a free-standing (001) film of 6 cation layers cut from polar orthorhombic (Pca21) Hf0.5Zr0.5O2, polar axis c, Hf and Zr in alternate planes, 1×2 cell, with 2 × (OH⁻ added on the positive face and H⁺ added on the negative face), doped with 2 Ga for Hf and 1 O vacancy per 53 Å² cell, dopants in the outermost cation layer at the polarization's negative face; r²SCAN+rVV10 (remark: this method missed its lab check; includes a lasting rearrangement of the host; the doped film is only metastable with the dopants in the middle; includes a lasting rearrangement of the host with the dopants in the middle; includes a rearrangement of a face with the dopants in the middle); segregation energy of Ga from the film's middle, negative if favorable: -0.898 eV per Ga